Task: estimate the ωB97X-D3(BJ) result for gaseous ScCl3⁺ (doublet, cation of: scandium trichloride).
Answer: zero-point vibrational energy 0.100 eV

Q: What does ωB97X-D3(BJ) give for gaseous W(CO)2(N2) (name: dicarbonyl(dinitrogen)tungsten)?
A: The zero-point vibrational energy is 0.685 eV, the lowest harmonic vibrational frequency is 88 1/cm and the highest vibrational frequency in the harmonic approximation is 2279 1/cm.

Task: estimate the ωB97X-D3(BJ) result for gaseous RuF2(OH)⁺ (triplet, cation of: difluoro(hydroxo)ruthenium).
Answer: zero-point vibrational energy 0.508 eV, lowest harmonic vibrational frequency 147 1/cm and highest vibrational frequency in the harmonic approximation 3656 1/cm

Q: What does ωB97X-D3(BJ) give for gaseous [(LiCl)2]⁻ (doublet, rearranged, anion of: lithium chloride dimer) (remark: the ion is at best metastable)?
A: The zero-point vibrational energy is 0.100 eV.

Q: What does ωB97X-D3(BJ) give for gaseous OsH4 (name: osmium tetrahydride)?
A: The zero-point vibrational energy is 0.828 eV, the lowest harmonic vibrational frequency is 802 1/cm and the highest vibrational frequency in the harmonic approximation is 2325 1/cm.

Q: What does ωB97X-D3(BJ) give for gaseous InH(NH2)2 (name: diamidohydridoindium)?
A: The zero-point vibrational energy is 1.515 eV, the lowest harmonic vibrational frequency is 136 1/cm and the highest vibrational frequency in the harmonic approximation is 3715 1/cm.

Q: What does ωB97X-D3(BJ) give for gaseous Ge(allyl)Cl3⁺ (doublet, cation of: (allyl)trichlorogermane)?
A: The zero-point vibrational energy is 2.031 eV.

Q: What does ωB97X-D3(BJ) give for gaseous TiF4(PMe3) (name: tetrafluoro(trimethylphosphine)titanium)?
A: The zero-point vibrational energy is 3.396 eV.

Task: estimate the ωB97X-D3(BJ) result for gaseous CH2NMe2 (name: dimethylaminomethyl radical).
Answer: zero-point vibrational energy 2.926 eV

Task: estimate the ωB97X-D3(BJ) result for gaseous BMe2(OCH2CF3)⁺ (doublet, cation of: dimethyl(2,2,2-trifluoroethoxy)borane).
Answer: zero-point vibrational energy 3.364 eV

Q: What does ωB97X-D3(BJ) give for gaseous ZrCpCl2⁻ (triplet, anion of: dichloro(cyclopentadienyl)zirconium) (remark: a ground state's spin is unsure)?
A: The zero-point vibrational energy is 2.313 eV.

Task: estimate the ωB97X-D3(BJ) result for gaseous WO2(OEt)2 (name: diethoxodioxotungsten).
Answer: zero-point vibrational energy 4.037 eV